Calculated properties

Compound & Space group & Case & Functional & Result \\
\hline
rhombohedral Ta3NbC4 & R-3m & N_C center (site 4 of 5), 12.5% N-doped & r²SCAN & density of states within about 0.4 eV of the Fermi level 0.325 states/eV per atom \\
rhombohedral RbScTe2 & R-3m & (11-20)-oriented surface, slab thickness = 8.5 Å & HISS & computed band gap 2.5 eV \\